Task: estimate the harmonic transition-state theory on rev-vdW-DF2 result for *N2H4 → *NH2NH + *H on CH2CHCH2*-precovered Rh(211), 2.8 CH2CHCH2* nm⁻² (periodic surface cell of 1.07 square nanometres) (remark: this method missed its lab check on clean surfaces' barriers; the layer rearranges into a higher form than its reference, and a lower one may exist).
Answer: log10 of the reverse reaction rate per site in s⁻¹ at unit coverages and 300 °C 5.5